DFT results

Task: estimate the r2SCAN+rVV10 result for Co6PdPtSi8 (R3) (remark: doubtful: it includes the strain energy of another functional's geometry).
Answer: heat of formation -0.4 eV/atom

Task: estimate the MS2 result for Ga5N2Sb2As (C2) (remark: doubtful: it includes the strain energy of another functional's geometry).
Answer: heat of formation -0.1 eV/atom

Q: What does SevenNet-0 (machine-learned potential) give for Si6GeC2Sn3 (Cm) (remark: doubtful: it relaxed to a cell whose proportions differ from the given one's by over 8%)?
A: The heat of formation is 0.3 eV/atom.

Q: What does GGA-PBEsol give for PtNi3Si4 (Pm)?
A: The heat of formation is -0.6 eV/atom.

Q: What does GGA-PBEsol give for Ga2Sc4YN7 (Cm, no. 8)?
A: The heat of formation is -1.5 eV/atom.

Q: What does SevenNet-0+D3(BJ) (machine-learned potential) give for 2H-InCuO2 (P63/mmc, no. 194)?
A: The heat of formation is -1.2 eV/atom.

Q: What does revPBE+D3(BJ) give for Hg3Cd2Te5 (R3m, no. 160) (remark: doubtful: it includes the strain energy of another functional's geometry)?
A: The heat of formation is -0.1 eV/atom.

Q: What does GGA-PBE give for HfZrSi2O8 (Imm2) (remark: doubtful: it includes the strain energy of another functional's geometry)?
A: The heat of formation is -2.8 eV/atom.

Q: What does GGA-PBE give for Fe2Co2PtNi7 (Pmm2) (remark: doubtful: it includes the strain energy of another functional's geometry)?
A: The heat of formation is 0.0 eV/atom.

In the lab, CeB6 (Pm-3m) shows a formation enthalpy of -351.6 kJ/mol (298 K).
Task: estimate the PET-OMat-S (machine-learned potential) result for CeB6 (Pm-3m, no. 221).
Answer: heat of formation -0.5 eV/atom

Q: What does r²SCAN give for CsSeO4 (I41/amd, no. 141)?
A: The heat of formation is -0.9 eV/atom.

Experimentally, NiSi (Pnma) has a formation enthalpy of -85.9 kJ/mol.
Q: What does LDA give for B20 NiSi (remark: doubtful: it includes the strain energy of another functional's geometry)?
A: The heat of formation is -0.5 eV/atom.

Task: estimate the vdW-DF-cx result for a nanosheet of α-SnO (P4/nmm, no. 129) (1 monolayer) (remark: doubtful: it includes the strain energy of another functional's geometry).
Answer: heat of formation -1.3 eV/atom

Q: What does rev-vdW-DF2 give for Sn3Ge5S4Se4 (Pm, no. 6)?
A: The heat of formation is -0.4 eV/atom.

Q: What does LDA give for In4Al3GaS3Se5 (Pm)?
A: The heat of formation is -0.7 eV/atom.

Q: What does PBE+D3 give for BiSbI6 (R3) (remark: doubtful: it includes the strain energy of another functional's geometry)?
A: The heat of formation is -0.7 eV/atom.

Task: estimate the GGA-PBE result for MoTi (Cmmm, no. 65) (remark: doubtful: it includes the strain energy of another functional's geometry).
Answer: heat of formation 0.0 eV/atom

Q: What does PBE+D3(BJ) give for a nanosheet of HfSSe (P3m1, no. 156) (1 monolayer)?
A: The heat of formation is -1.4 eV/atom.

Q: What does PBE+D3(BJ) give for BiSb3O4Br4 (I4mm, no. 107)?
A: The heat of formation is -1.2 eV/atom.

Q: What does MS2 give for Si2CGe (P3m1, no. 156) (remark: doubtful: it includes the strain energy of another functional's geometry)?
A: The heat of formation is 0.4 eV/atom.

Q: What does revPBE give for InGaSb2 (Cm) (remark: doubtful: it includes the strain energy of another functional's geometry)?
A: The heat of formation is -0.1 eV/atom.

Task: estimate the GGA-PBEsol result for InNbScC (P63mc, no. 186) (remark: doubtful: it includes the strain energy of another functional's geometry).
Answer: heat of formation -0.6 eV/atom

Q: What does r²SCAN give for HfTi2Nb2C2N3 (Imm2)?
A: The heat of formation is -1.4 eV/atom.

Q: What does SevenNet-0 (machine-learned potential) give for WMo3ZrHf (R3m, no. 160)?
A: The heat of formation is -0.3 eV/atom.

Task: estimate the MACE-MPA-0 (machine-learned potential) result for Cu6In3ScGa2O12 (P-31m).
Answer: heat of formation -1.5 eV/atom

Task: estimate the PET-OMat-S (machine-learned potential) result for Hf2TaGe4Si2 (C222).
Answer: heat of formation -0.4 eV/atom

Task: estimate the r²SCAN result for MoTiHfN3 (Pm, no. 6).
Answer: heat of formation -1.5 eV/atom

Q: What does GGA-PBE give for L12 PtAu3 (Pm-3m) (remark: doubtful: it includes the strain energy of another functional's geometry)?
A: The heat of formation is 0.1 eV/atom.

Task: estimate the WC result for CuNi (P4/nmm, no. 129).
Answer: heat of formation 0.0 eV/atom

Task: estimate the WC result for HfPbS3 (Pnma, no. 62) (remark: doubtful: it includes the strain energy of another functional's geometry).
Answer: heat of formation -1.2 eV/atom

Task: estimate the revPBE result for Al2NiTa (I-4m2, no. 119) (remark: doubtful: it includes the strain energy of another functional's geometry).
Answer: heat of formation -0.2 eV/atom

Task: estimate the GGA-PBE result for CuNiCo (Imm2, no. 44) (remark: doubtful: it includes the strain energy of another functional's geometry).
Answer: heat of formation 0.1 eV/atom